Simulation summary

the (100) tetragonal MgTaNbO6 surface (P-421m, no. 113) (slab thickness = 4.7 Å) was studied in vdW-DF-cx, where its ionisation energy equals 7.8 eV.
the (001) rock-salt lead telluride surface (Fm-3m, no. 225) (slab thickness = 6.4 Å) was studied in HSE06@PBE, where its ionisation energy equals 4.6 eV. In experiments on PbTe (Fm-3m), the ionisation energy is 4.9 eV (photoemission threshold).